Calculated properties

## aqueous Si–N hydrolysis of the Si(NHSiH₃)₂(NH₂)-NHSiH₃ cluster model of SiN_x with water as the attacking species, 3 further explicit waters, in pure water, associative path
ωB97M-V/C-PCM//B3LYP-D4 results
remark: this method missed its lab check
Gibbs energy of the reactant complex relative to the separated reactants (25 °C): 22.1 kJ/mol
Gibbs energy of the first transition state relative to the separated reactants (Si-O forms, 25 °C): 90.8 kJ/mol
Gibbs energy of the first intermediate relative to the separated reactants (adduct, 25 °C): 7.2 kJ/mol
Gibbs energy of the second transition state relative to the separated reactants (2 H transfers, 25 °C): 63.9 kJ/mol
Gibbs energy of the second intermediate relative to the separated reactants (adduct, 25 °C): 41.6 kJ/mol
Gibbs energy of the product complex relative to the separated reactants (25 °C): -26.9 kJ/mol

## aqueous cleavage of the Ge-H bond of GeH(GeH3)2-H (a cluster model of germanium) by water (helped by H3PO4), 3 further explicit waters, etchant at 1 mol/L, direct path with no adduct
ωB97M-V/C-PCM//B3LYP-D4 results
remark: this method missed its lab check; a structure keeps a stray imaginary mode
Gibbs energy of the reactant complex relative to the separated reactants (25 °C): 41.4 kJ/mol

## the aqueous cleavage of the Si-Ge bond of SiH(SiH3)2-GeH3 (a cluster model of SiGe) by OH⁻, 3 further explicit waters, etchant at 1 mol/L, associative path
PBE0-D3(BJ)/SMD//B3LYP-D4 results
remark: this method missed its lab check
Gibbs energy of the reactant complex relative to the separated reactants (25 °C): 31.7 kJ/mol
Gibbs energy of the first transition state relative to the separated reactants (Si-O forms, 25 °C): 57.2 kJ/mol
Gibbs energy of the first intermediate relative to the separated reactants (adduct, 25 °C): 30.1 kJ/mol
Gibbs energy of the second transition state relative to the separated reactants (Si-Ge breaks, 25 °C): 62.7 kJ/mol
Gibbs energy of the second intermediate relative to the separated reactants (with the bond broken and a new group on the center, 25 °C): 23.7 kJ/mol
Gibbs energy of the third transition state relative to the separated reactants (H transfer, 25 °C): 40.2 kJ/mol

## NH₃ attack on a Zr(OH)₃-OZr(OH)₃ cluster representing ZrO₂ with Zr–O bond rupture in aqueous medium, 3 further explicit waters, etchant at 1 mol/L, a path on which the metal first binds the new group
ωB97M-V/C-PCM//B3LYP-D4 results
remark: this method missed its lab check; includes the metal's uptake of water; the metal may hold too few waters; forms with a further bridge, which can be much lower, were left out
Gibbs energy of the reactant complex relative to the separated reactants (25 °C): -99.1 kJ/mol
Gibbs energy of the first transition state relative to the separated reactants (Zr-N forms, 25 °C): -88.8 kJ/mol
Gibbs energy of the intermediate relative to the separated reactants (with the bond whole and a new group other than water on the metal, 25 °C): -144.6 kJ/mol
Gibbs energy of the second transition state relative to the separated reactants (Zr-O breaks, 25 °C): -64.5 kJ/mol
Gibbs energy of the product complex relative to the separated reactants (25 °C): -85.6 kJ/mol

## oxidation of the germanium model compound GeH₂(GeH₃)–GeH₃ at its Ge–Ge bond with AcOOH in water, 3 further explicit waters, etchant at 1 mol/L, one-step oxidation
LC-ωPBE-D3(BJ)/SMD//B3LYP-D4 results
remark: this method missed its lab check
Gibbs energy of the reactant complex relative to the separated reactants (25 °C): 18.9 kJ/mol
Gibbs energy of the transition state relative to the separated reactants (2 Ge-O bonds form, Ge-Ge breaks and O-O breaks, 25 °C): 183.4 kJ/mol
Gibbs energy of the product complex relative to the separated reactants (25 °C): -330.7 kJ/mol

## Si-Si bond oxidation by Cl₂ in water (silicon cluster model Si(OH)₃-SiH₃), 3 further explicit waters, etchant at 1 mol/L, one-step oxidation
PBE0-D3(BJ)/SMD//B3LYP-D4 results
remark: this method missed its lab check
Gibbs energy of the reactant complex relative to the separated reactants (25 °C): 17.4 kJ/mol
Gibbs energy of the transition state relative to the separated reactants (2 Si-Cl bonds form, Si-Si breaks and Cl-Cl breaks, 25 °C): 59.5 kJ/mol
Gibbs energy of the product complex relative to the separated reactants (25 °C): -393.2 kJ/mol

## HF attack on a Ge(SiH₃)₂(OH)-SiH₃ cluster representing SiGe with Ge–Si bond rupture in aqueous medium, 3 further explicit waters, etchant at 1 mol/L, direct path with no adduct
ωB97M-V/C-PCM//B3LYP-D4 results
remark: this method missed its lab check
Gibbs energy of the reactant complex relative to the separated reactants (25 °C): 18.3 kJ/mol
Gibbs energy of the transition state relative to the separated reactants (Ge-F forms, Ge-Si breaks and 2 H transfers, 25 °C): 166.7 kJ/mol
Gibbs energy of the product complex relative to the separated reactants (25 °C): -1.9 kJ/mol

## aqueous cleavage of the Si-H bond of SiH-H on an edge of a ten-atom cage cut from silicon and capped with H, as on a (100) face (a cluster model of silicon) by F⁻, 3 further explicit waters, etchant at 1 mol/L, associative path
r²SCAN-D4/SMD//B3LYP-D4 results
remark: this method missed its lab check
Gibbs energy of the reactant complex relative to the separated reactants (25 °C): 30.6 kJ/mol
Gibbs energy of the first transition state relative to the separated reactants (Si-F forms, 25 °C): 55.9 kJ/mol
Gibbs energy of the intermediate relative to the separated reactants (adduct, 25 °C): 46.3 kJ/mol
Gibbs energy of the second transition state relative to the separated reactants (Si-H breaks and H transfer, 25 °C): 103.1 kJ/mol
Gibbs energy of the product complex relative to the separated reactants (25 °C): -17.0 kJ/mol

## F⁻-induced Si–O bond scission in the SiO₂ model cluster Si(OH)₃-OSiH₃ in water, no further explicit waters, etchant at 1 mol/L, associative path
r²SCAN-D4/SMD//B3LYP-D4 results
remark: this method missed its lab check; with so few waters the separated reactants lie too high, so the etchant seems too reactive
Gibbs energy of the reactant complex relative to the separated reactants (25 °C): -52.2 kJ/mol
Gibbs energy of the first transition state relative to the separated reactants (Si-F forms, 25 °C): -31.8 kJ/mol
Gibbs energy of the intermediate relative to the separated reactants (adduct, 25 °C): -61.2 kJ/mol
Gibbs energy of the second transition state relative to the separated reactants (Si-O breaks, 25 °C): -22.7 kJ/mol
Gibbs energy of the product complex relative to the separated reactants (25 °C): -47.8 kJ/mol

## Ge-H scission by F⁻(aq) (SiGe model cluster: Ge(SiH₃)₂F-H), 3 further explicit waters, etchant at 1 mol/L, associative path
PBE0-D3(BJ)/SMD//B3LYP-D4 results
remark: this method missed its lab check
Gibbs energy of the reactant complex relative to the separated reactants (25 °C): 31.1 kJ/mol
Gibbs energy of the first transition state relative to the separated reactants (Ge-O forms and 2 H transfers, 25 °C): 60.7 kJ/mol
Gibbs energy of the intermediate relative to the separated reactants (adduct, 25 °C): 38.7 kJ/mol
Gibbs energy of the second transition state relative to the separated reactants (Ge-F forms, Ge-H breaks and 2 H transfers, 25 °C): 143.9 kJ/mol
Gibbs energy of the product complex relative to the separated reactants (25 °C): 16.2 kJ/mol

## aqueous cleavage of the Al-O bond of Al(OH)2(H2O)-OSi(OH)3 (a cluster model of a silicate of Al) by water, 3 further explicit waters, in pure water, hydrolysis
DLPNO-CCSD(T)/CBS//B3LYP-D4 plus ωB97M-V/SMD solvation results
remark: this method missed its lab check; includes the metal's uptake of water; the metal may hold too few waters; forms with a further bridge, which can be much lower, were left out
Gibbs energy of the reactant complex relative to the separated reactants (25 °C): -8.7 kJ/mol
Gibbs energy of the transition state relative to the separated reactants (Al-O breaks, 25 °C): 35.2 kJ/mol
Gibbs energy of the product complex relative to the separated reactants (25 °C): 16.5 kJ/mol

## the aqueous cleavage of the Si-C bond of Si(CH2SiH3)2F-CH2SiH3 (a cluster model of SiC or SiCO) by F⁻, 3 further explicit waters, etchant at 1 mol/L, associative path
r²SCAN-D4/SMD//B3LYP-D4 results
remark: this method missed its lab check
Gibbs energy of the reactant complex relative to the separated reactants (25 °C): 31.2 kJ/mol
Gibbs energy of the first transition state relative to the separated reactants (Si-F forms, 25 °C): 38.7 kJ/mol
Gibbs energy of the intermediate relative to the separated reactants (adduct, 25 °C): 36.2 kJ/mol
Gibbs energy of the second transition state relative to the separated reactants (Si-C breaks and 2 H transfers, 25 °C): 150.6 kJ/mol
Gibbs energy of the product complex relative to the separated reactants (25 °C): -54.6 kJ/mol

## Ge-Ge bond breaking by NH₃ in aqueous germanium etching (cluster model GeH₂(GeH₃)-GeH₃), 3 further explicit waters, etchant at 1 mol/L, direct path with no adduct
LC-ωPBE-D3(BJ)/SMD//B3LYP-D4 results
remark: this method missed its lab check
Gibbs energy of the reactant complex relative to the separated reactants (25 °C): 24.9 kJ/mol
Gibbs energy of the first intermediate relative to the separated reactants (with the bond broken and a new group on the center, 25 °C): 148.8 kJ/mol
Gibbs energy of the second intermediate relative to the separated reactants (with the bond broken and a new group on the center, 25 °C): 150.3 kJ/mol
Gibbs energy of the third transition state relative to the separated reactants (H transfer, 25 °C): 162.4 kJ/mol
Gibbs energy of the product complex relative to the separated reactants (25 °C): 55.7 kJ/mol

## cleavage of the Si–Ge bond by aqueous HF₂⁻ in the SiH₂(OH)-Ge(SiH₃)₃ cluster model of SiGe, 3 further explicit waters, etchant at 1 mol/L, associative path
ωB97M-V/SMD//B3LYP-D4 results
remark: this method missed its lab check
Gibbs energy of the reactant complex relative to the separated reactants (25 °C): 16.3 kJ/mol
Gibbs energy of the first intermediate relative to the separated reactants (adduct, 25 °C): 26.1 kJ/mol
Gibbs energy of the second intermediate relative to the separated reactants (with the bond broken and a new group on the center, 25 °C): -2.2 kJ/mol
Gibbs energy of the third transition state relative to the separated reactants (H transfer, 25 °C): 17.2 kJ/mol
Gibbs energy of the product complex relative to the separated reactants (25 °C): -82.9 kJ/mol

## cleavage of the Si–O bond by aqueous HF₂⁻ in the Si(OSiH₃)₂(OH)-OSiH₃ cluster model of SiO₂, 3 further explicit waters, etchant at 1 mol/L, associative path
r²SCAN-D4/SMD//B3LYP-D4 results
remark: this method missed its lab check
Gibbs energy of the reactant complex relative to the separated reactants (25 °C): 14.9 kJ/mol
Gibbs energy of the first transition state relative to the separated reactants (Si-F forms and 2 H transfers, 25 °C): 37.5 kJ/mol
Gibbs energy of the first intermediate relative to the separated reactants (adduct, 25 °C): 25.6 kJ/mol
Gibbs energy of the second transition state relative to the separated reactants (H transfer, 25 °C): 33.5 kJ/mol
Gibbs energy of the second intermediate relative to the separated reactants (adduct, 25 °C): 30.5 kJ/mol
Gibbs energy of the third transition state relative to the separated reactants (Si-O breaks, 25 °C): 40.4 kJ/mol

## the aqueous cleavage of the Si-O bond of SiF3-OSiH3 (a cluster model of SiO2) by H3PO4, 3 further explicit waters, etchant at 1 mol/L, associative path
ωB97M-V/SMD//B3LYP-D4 results
remark: this method missed its lab check
Gibbs energy of the reactant complex relative to the separated reactants (25 °C): 25.5 kJ/mol
Gibbs energy of the first intermediate relative to the separated reactants (adduct, 25 °C): 16.9 kJ/mol
Gibbs energy of the second transition state relative to the separated reactants (Si-O forms, 25 °C): 27.4 kJ/mol
Gibbs energy of the second intermediate relative to the separated reactants (adduct, 25 °C): 12.9 kJ/mol
Gibbs energy of the third intermediate relative to the separated reactants (adduct, 25 °C): 20.7 kJ/mol
Gibbs energy of the fourth transition state relative to the separated reactants (Si-O breaks and H transfer, 25 °C): 49.6 kJ/mol

## H₃PO₄ attack on a Si(GeH₃)(OH)₂-GeH₃ cluster representing SiGe with Si–Ge bond rupture in aqueous medium, 3 further explicit waters, etchant at 1 mol/L, associative path
r²SCAN-D4/SMD//B3LYP-D4 results
remark: this method missed its lab check
Gibbs energy of the reactant complex relative to the separated reactants (25 °C): 9.0 kJ/mol
Gibbs energy of the first transition state relative to the separated reactants (Si-O forms, 25 °C): 61.0 kJ/mol
Gibbs energy of the first intermediate relative to the separated reactants (adduct, 25 °C): 52.8 kJ/mol
Gibbs energy of the second transition state relative to the separated reactants (Si-Ge breaks, 25 °C): 71.7 kJ/mol
Gibbs energy of the second intermediate relative to the separated reactants (with the bond broken and a new group on the center, 25 °C): 49.5 kJ/mol
Gibbs energy of the product complex relative to the separated reactants (25 °C): -79.3 kJ/mol

## the aqueous cleavage of the Si-O bond of Si(OH)3-OGa(OH)2(H2O) (a cluster model of a silicate of Ga) by F⁻, 3 further explicit waters, etchant at 1 mol/L, associative path
r²SCAN-D4/SMD//B3LYP-D4 results
remark: this method missed its lab check; includes the metal's uptake of water; the metal may hold too few waters; forms with a further bridge, which can be much lower, were left out
Gibbs energy of the reactant complex relative to the separated reactants (25 °C): -28.6 kJ/mol
Gibbs energy of the first transition state relative to the separated reactants (Si-F forms, 25 °C): 44.1 kJ/mol
Gibbs energy of the intermediate relative to the separated reactants (adduct, 25 °C): -7.0 kJ/mol
Gibbs energy of the second transition state relative to the separated reactants (Si-O breaks, 25 °C): 1.4 kJ/mol
Gibbs energy of the product complex relative to the separated reactants (25 °C): -26.5 kJ/mol

## H₃PO₄ attack on a GaF₂(H₂O)-OGa(OH)₂(H₂O) cluster representing Ga₂O₃ with Ga–O bond rupture in aqueous medium, 3 further explicit waters, etchant at 1 mol/L, a path on which the metal first binds the new group
ωB97M-V/SMD//B3LYP-D4 results
remark: this method missed its lab check; includes the metal's uptake of water; the metal may hold too few waters; forms with a further bridge, which can be much lower, were left out
Gibbs energy of the reactant complex relative to the separated reactants (25 °C): -23.1 kJ/mol
Gibbs energy of the first transition state relative to the separated reactants (Ga-O forms, 25 °C): 0.6 kJ/mol
Gibbs energy of the first intermediate relative to the separated reactants (with the bond whole and a new group other than water on the metal, 25 °C): -27.3 kJ/mol
Gibbs energy of the second transition state relative to the separated reactants (3 H transfers, 25 °C): -20.9 kJ/mol
Gibbs energy of the second intermediate relative to the separated reactants (with the bond whole and a new group other than water on the metal, 25 °C): -57.5 kJ/mol
Gibbs energy of the third transition state relative to the separated reactants (Ga-O breaks, 25 °C): -13.9 kJ/mol

## aqueous cleavage of the Al-O bond of Al(OH)2(H2O)-OSi(OH)3 (a cluster model of a silicate of Al) by acetic acid, 3 further explicit waters, etchant at 1 mol/L, a path on which the metal first binds the new group
PBE0-D3(BJ)/SMD//B3LYP-D4 results
remark: this method missed its lab check; includes the metal's uptake of water; the metal may hold too few waters; forms with a further bridge, which can be much lower, were left out
Gibbs energy of the reactant complex relative to the separated reactants (25 °C): -24.8 kJ/mol
Gibbs energy of the first transition state relative to the separated reactants (Al-O forms, 25 °C): -11.7 kJ/mol
Gibbs energy of the first intermediate relative to the separated reactants (with the bond whole and a new group other than water on the metal, 25 °C): -22.1 kJ/mol
Gibbs energy of the second transition state relative to the separated reactants (H transfer, 25 °C): -6.9 kJ/mol
Gibbs energy of the second intermediate relative to the separated reactants (with the bond whole and a new group other than water on the metal, 25 °C): -5.8 kJ/mol
Gibbs energy of the third transition state relative to the separated reactants (Al-O breaks, 25 °C): 11.4 kJ/mol

## Al–O bond cleavage in the aluminum silicate cluster model [Al(OH)₃–OSi(OH)₃]⁻ by aqueous H₃PO₄, 3 further explicit waters, etchant at 1 mol/L, a path on which the metal first binds the new group
ωB97M-V/SMD//B3LYP-D4 results
remark: this method missed its lab check; includes the metal's uptake of water; the metal may hold too few waters; forms with a further bridge, which can be much lower, were left out
Gibbs energy of the reactant complex relative to the separated reactants (25 °C): -9.7 kJ/mol
Gibbs energy of the first transition state relative to the separated reactants (Al-O forms, 25 °C): 8.8 kJ/mol
Gibbs energy of the first intermediate relative to the separated reactants (with the bond whole and a new group other than water on the metal, 25 °C): -44.2 kJ/mol
Gibbs energy of the second transition state relative to the separated reactants (2 H transfers, 25 °C): -0.1 kJ/mol
Gibbs energy of the second intermediate relative to the separated reactants (with the bond whole and a new group other than water on the metal, 25 °C): -10.6 kJ/mol
Gibbs energy of the third transition state relative to the separated reactants (Al-O breaks, 25 °C): -1.6 kJ/mol

## ethylenediamine-promoted Si–O bond hydrolysis of the SiO₂ cluster model Si(OH)F₂-OSiH₃ in water, 3 further explicit waters, etchant at 1 mol/L, associative path
r²SCAN-D4/SMD//B3LYP-D4 results
remark: this method missed its lab check
Gibbs energy of the reactant complex relative to the separated reactants (25 °C): -21.8 kJ/mol
Gibbs energy of the first transition state relative to the separated reactants (Si-O forms and H transfer, 25 °C): 2.6 kJ/mol
Gibbs energy of the intermediate relative to the separated reactants (adduct, 25 °C): -18.3 kJ/mol
Gibbs energy of the second transition state relative to the separated reactants (Si-O breaks, 25 °C): 3.4 kJ/mol
Gibbs energy of the product complex relative to the separated reactants (25 °C): -34.0 kJ/mol

## aqueous cleavage of the Si-Si bond of Si(SiH3)(PH2)(OH)-SiH3 (a cluster model of silicon with phosphorus) by F⁻, 3 further explicit waters, etchant at 1 mol/L, associative path
ωB97M-V/C-PCM//B3LYP-D4 results
remark: this method missed its lab check
Gibbs energy of the reactant complex relative to the separated reactants (25 °C): 22.2 kJ/mol
Gibbs energy of the first transition state relative to the separated reactants (Si-F forms, 25 °C): 35.0 kJ/mol
Gibbs energy of the first intermediate relative to the separated reactants (adduct, 25 °C): 24.6 kJ/mol
Gibbs energy of the second transition state relative to the separated reactants (Si-Si breaks, 25 °C): 58.7 kJ/mol
Gibbs energy of the second intermediate relative to the separated reactants (with the bond broken and a new group on the center, 25 °C): 40.1 kJ/mol
Gibbs energy of the third transition state relative to the separated reactants (H transfer, 25 °C): 48.2 kJ/mol

## the aqueous cleavage of the Si-O bond of Si(CH3)3-OSiH3 (a cluster model of a low-k organosilicate) by acetic acid, 3 further explicit waters, etchant at 1 mol/L, associative path
PBE0-D3(BJ)/SMD//B3LYP-D4 results
remark: this method missed its lab check
Gibbs energy of the reactant complex relative to the separated reactants (25 °C): 24.2 kJ/mol
Gibbs energy of the first transition state relative to the separated reactants (Si-O forms, 25 °C): 118.9 kJ/mol
Gibbs energy of the intermediate relative to the separated reactants (adduct, 25 °C): 115.3 kJ/mol
Gibbs energy of the product complex relative to the separated reactants (25 °C): 47.2 kJ/mol